Calculated properties

| compound | symmetry | functional | Vzz(W) [×10²¹ V/m²] | EFG asymmetry parameter η at the W site |
|---|---|---|---|---|
| K2WO4 | C2/m | r²SCAN | -7.08 | 0.56 |